DFT results

At the r²SCAN with semicore states level, an O atom (bonded to 1 In, 1 Ga and 1 Zn at 1.84 to 2.14 Å) in amorphous InGaZnO4 generated with a cooling rate of 270 K/ps (non-defective cell, melt-quench realization 4) (remark: such values missed their lab check; a learned potential made the glass) shows a ¹⁷O quadrupole coupling C_Q (eQV_zz/h) of 4.12 MHz.